Ca2(CN2)F2 [P-3m1, no. 164], electron carriers
functional: HSE06 + SOC
Seebeck coefficient at 600 K and a carrier concentration of 1e+18 cm⁻³: -543 uV/K
Seebeck coefficient at 600 K and a carrier concentration of 1e+19 cm⁻³: -346 uV/K
Seebeck coefficient at 600 K and a carrier concentration of 1e+20 cm⁻³: -164 uV/K
Seebeck coefficient at 600 K and a carrier concentration of 1e+21 cm⁻³: -38 uV/K

B20 RuGe [P213, no. 198], holes
functional: HSE06 + SOC
Seebeck coefficient at room temperature and a carrier concentration of 1e+18 cm⁻³: 651 uV/K
Seebeck coefficient at room temperature and a carrier concentration of 1e+19 cm⁻³: 453 uV/K
Seebeck coefficient at room temperature and a carrier concentration of 1e+20 cm⁻³: 259 uV/K
Seebeck coefficient at room temperature and a carrier concentration of 1e+21 cm⁻³: 94 uV/K